Computed values

[transition-state theory on rev-vdW-DF2//r2SCAN+rVV10] a-SiO2 with an OH site density of 4.1 sites/nm², reaction O-H* + SiMe3Cl → O-SiMe3* + HCl (SiMe3Cl = chlorotrimethylsilane), in-plane cell area 1.45 nm², pressure of the gas 10 Pa (remark: this method missed its lab check on sticking probabilities; one patch of a glass that a learned potential made; the slab has a lower form): base-10 logarithm of the per-site net rate in s⁻¹ at 150 °C, assuming no competing reactions = -8.5, base-10 logarithm of the per-site net rate in s⁻¹ at 250 °C, assuming no competing reactions = -7.0, base-10 logarithm of the per-site net rate in s⁻¹ at 350 °C, assuming no competing reactions = -6.0, base-10 logarithm of the per-site net rate in s⁻¹ at 450 °C, assuming no competing reactions = -5.3